{"compound": "Na3SbSe3", "space_group": "P2_13", "method": "r²SCAN", "electron effective mass m* [mₑ]": 1.53}
{"compound": "barium manganese antimonide (BaMn2Sb2)", "space_group": "P-3m1", "method": "r²SCAN", "electron effective mass m* [mₑ]": 0.68}
{"compound": "SbOI", "space_group": "P4/nmm", "method": "r2SCAN+D4", "electron effective mass m* [mₑ]": 0.30}
{"compound": "CuSi2P3", "space_group": "Cc", "method": "r²SCAN", "electron effective mass m* [mₑ]": 0.38}
{"compound": "CaWN3", "space_group": "C2/m", "method": "r²SCAN", "electron effective mass m* [mₑ]": 1.18}
{"compound": "strontium cadmium arsenide (Sr2CdAs2)", "space_group": "Pmmn", "method": "r²SCAN", "electron effective mass m* [mₑ]": 0.28}
{"compound": "Mg2MnSbN", "space_group": "P4/mmm", "method": "r²SCAN", "electron effective mass m* [mₑ]": 0.34}
{"compound": "silver cadmium scandium iodide (AgCdScI6)", "space_group": "P312", "method": "r2SCAN+rVV10", "electron effective mass m* [mₑ]": 0.54}